First-principles data

- OH-terminated m-ZrO2(-111) (4.5 bridging OH nm⁻²), Mo atom (in ClMoO2; bonded to 2 O and Cl, and to 2 O of the surface) of the adsorbed product of the step O-H* + MoO2Cl2 → O-MoO2Cl* + HCl, θ = 0.75 nm⁻²: r²SCAN on r²SCAN+rVV10 geometries (remark: the product may have lower forms; less sure, as electrons probably drifted into a level that the hole pulls down) Q_Bader of Mo (final state, incl. core-hole charge) 2.30 e, adsorbate Bader electron gain in the core-hole state (overstates charge transfer) 0.62